First-principles data

## Al9CrO12(BO3)2 (space group P1)
r2SCAN+U results
elastic constant (C44): 86.4 GPa
elastic constant (C55): 80.6 GPa
elastic constant (C66): 101 GPa
elastic constant (C14): 5.4 GPa
elastic constant (C15): 0.3 GPa
elastic constant (C16): -1.2 GPa

## Mg<sub>4</sub>In<sub>3</sub> (space group P6<sub>3</sub>/m, no. 176)
r2SCAN meta-GGA results
elastic constant (C11): 61.2 GPa
elastic constant (C12): 37.2 GPa
elastic constant (C13): 33.9 GPa
elastic constant (C33): 64.6 GPa
elastic constant (C44): 6.1 GPa